Simulation summary

- reaction [Sn(H2O)5]²⁺ + NH2OH ⇌ [Sn(NH2OH)(H2O)4]²⁺ + H2O in aqueous solution, ligand, in any protonation state: hydroxylamine: r2SCAN-D4/SMD//B3LYP-D4 with 12 explicit outer waters (remark: the same calculation in ωB97M-V/SMD missed its lab check; the method's mean absolute error on like measurements is 2.9 log units) decadic logarithm of the complexation constant at 25 °C 0.1
- ligand exchange [Co(C2H4NO2)(H2O)4]²⁺ + C2H4NO2⁻ ⇄ [Co(C2H4NO2)2(H2O)2]⁺ + 2 H2O in aqueous medium, ligand, in any protonation state: glycinate: ωB97M-V/SMD//B3LYP-D4 with no outer waters (remark: this method missed its lab check; the method's mean absolute error on like measurements is 9.3 log units) decadic logarithm of the complexation constant at 25 °C 24.1, Δ_rG° at 25 °C -137.4 kJ/mol
- ligand exchange [Cu(H2O)6]²⁺ + C5HF6O2⁻ ⇄ [Cu(C5HF6O2)(H2O)4]⁺ + 2 H2O in aqueous medium, ligand, in any protonation state: hexafluoroacetylacetonate: ωB97M-V/SMD//B3LYP-D4 with 12 explicit outer waters (remark: this method missed its lab check; the method's mean absolute error on like measurements is 2.5 log units) decadic logarithm of the complexation constant at 25 °C 5.8, Δ_rG° at 25 °C -32.9 kJ/mol
- reaction [Cr(C3H2O4)(H2O)4]⁺ + C3H2O4²⁻ ⇌ [Cr(C3H2O4)2(H2O)2]⁻ + 2 H2O in aqueous solution, ligand, in any protonation state: malonate: ωB97M-V/SMD//B3LYP-D4 with no outer waters (remark: this method missed its lab check; the method's mean absolute error on like measurements is 9.3 log units) decadic logarithm of the complexation constant at 25 °C 20.3, Δ_rG° at 25 °C -116.0 kJ/mol
- solution-phase equilibrium H3SiO4⁻ + [VO(H2O)5]²⁺ ⇌ [VO(H3SiO4)(H2O)4]⁺ + H2O (solvent: water), ligand, in any protonation state: silicate: ωB97M-V/C-PCM//B3LYP-D4 with no outer waters (remark: the same calculation in ωB97M-V/SMD missed its lab check) decadic logarithm of the complexation constant at 25 °C 26.3